DFT results

With PBE0-D3(BJ)//ωB97X-D3(BJ), we obtain for the gas-phase dissociative ionization e⁻ + ZnEt(CF3) → Zn(CF3) + C2H5⁺ + 2 e⁻ (remark: not checked against measurements) a thermochemical threshold energy at 0 K of 10.92 eV.
With DFT-r2SCAN, we obtain for a freestanding 1.68 nm (101̄0) film of Mo1 P1 (P6̄m2, #187) (12 atomic layers, unlike faces with the top one P-terminated) a relaxed interlayer spacing (layers 1 and 2 from the top) of 1.033 Å, a relaxed interlayer spacing (layers 2 and 3 from the top) of 1.820 Å and a relaxed interlayer spacing (layers 3 and 4 from the top) of 0.929 Å.